Q: What does rev-vdW-DF2 give for Fe_4 on single-layer MoTe2 (lowest-energy isomer identified, without surface reaction) (remark: the same calculation in r2SCAN+rVV10 missed its lab check; rests on an intact structure that is metastable against reacting with the surface; a cluster changed between flat and heaped in this method; the flat form isn't level)?
A: The formation energy per atom relative to the bulk metal is 2.20 eV, the cluster binding energy per atom with respect to atoms in vacuum (> 0 if bound) is 2.83 eV and the fragmentation energy into adsorbed clusters of 2 and 2 atoms is 0.54 eV.

Q: What does DFT-PBEsol give for a 4-atom tantalum cluster supported on bare β-Si3N4(0001) (lowest-energy isomer identified, without surface reaction) (remark: the same calculation in r2SCAN+rVV10 missed its lab check; an atom lies within the surface; rests on an intact structure that is metastable against reacting with the surface; a cluster fell apart in this method; the surface is metastable, as it has a lower form)?
A: The formation energy per atom relative to the bulk metal is 0.59 eV, the cluster binding energy per atom with respect to atoms in vacuum (> 0 if bound) is 8.34 eV and the fragmentation energy into adsorbed clusters of 2 and 2 atoms is 0.46 eV.

Task: estimate the DFT-PBEsol result for a 3-atom Fe cluster on a free monolayer of MoS2, with one top S in 16 missing (lowest form found, unreacted with the surface) (remark: the same calculation in r2SCAN+rVV10 missed its lab check; rests on an intact structure that is metastable against reacting with the surface; a cluster changed between flat and heaped in this method).
Answer: formation energy per atom relative to the bulk metal 1.42 eV and cluster binding energy per atom with respect to atoms in vacuum (> 0 if bound) 4.23 eV

Task: estimate the rev-vdW-DF2 result for an adsorbed Ni2 cluster on otherwise adsorbate-free wurtzite ZnO(10-10) (lowest-energy isomer identified, without surface reaction) (remark: the same calculation in r2SCAN+rVV10 missed its lab check).
Answer: formation energy per atom relative to the bulk metal 1.80 eV

Task: estimate the r²SCAN+rVV10 result for Pt_3 adsorbed on the (2×1) O/Mo(110) surface with 0.50 ML O in triply coordinated sites (most stable isomer identified, with any surface reaction) (remark: this method missed its lab check; it reacts with the surface, and a lower structure may well be missing).
Answer: formation energy per atom relative to the bulk metal -0.02 eV and cluster binding energy per atom with respect to atoms in vacuum (> 0 if bound) 6.13 eV

Task: estimate the r²SCAN+rVV10 result for a 6-atom Co cluster on α-cristobalite SiO2(101) with 4.9 single silanols per nm² (lowest form found, unreacted with the surface) (remark: this method missed its lab check; may include a change of the surface itself; a much lower form may have been missed; rests on an intact structure that is metastable against reacting with the surface; the flat form may be barely stable, or a saddle; the flat form isn't level; the reference is hcp Co, though this method puts fcc lower).
Answer: formation energy per atom relative to the bulk metal 2.23 eV

Task: estimate the RPBE result for a 2-atom Pd cluster on the bare TiC(100) surface (lowest-energy isomer identified, without surface reaction) (remark: the same calculation in r2SCAN+rVV10 missed its lab check; this method wrongly makes the bulk metal magnetic).
Answer: formation energy per atom relative to the bulk metal 0.39 eV